Simulation summary

Within r2SCAN+SOC, Sr2Ga2Bi (space group Cmmm) (+3% biaxial strain in the (001) plane) is found to have a density of states within about 0.2 eV of the Fermi energy of 0.551 states/eV per atom, a strain energy per atom of 10.27 meV atom⁻¹ and an average in-plane stress (tensile positive) of 1.669 GPa. Mn2CoIn (space group F-43m) was studied in WC (remark: doubtful), where its density of states within about 0.2 eV of the Fermi energy equals 0.522 states/eV per atom, its average band velocity magnitude at E_F equals 1.726 10⁵ m/s, its spin polarisation in the vicinity of the Fermi level equals 23.53 %, its maximum atom-resolved spin moment equals 2.984 μB, its magnetocrystalline anisotropy energy E_MCA (positive favors an easy axis) equals 0.000 meV atom⁻¹ and its magnetocrystalline anisotropy energy density (positive for an easy axis) equals 0.000 MJ/m³. Within PBEsol, Mn2Ir2Co2GaSi (space group P-4m2) is found to have a density of states within about 0.2 eV of the Fermi energy of 0.365 states/eV per atom, a spin polarisation in the vicinity of the Fermi level of 94.97 %, a maximum atom-resolved spin moment of 3.243 μB, a magnetocrystalline anisotropy energy density (positive for an easy axis) of -0.722 MJ/m³ and an orbital moment of the most magnetic element of 0.064 μB. ZrPt6Cu (space group P4/mmm) (at 4 GPa) was studied in r²SCAN, where its density of states within about 0.2 eV of the Fermi energy equals 0.818 states/eV per atom.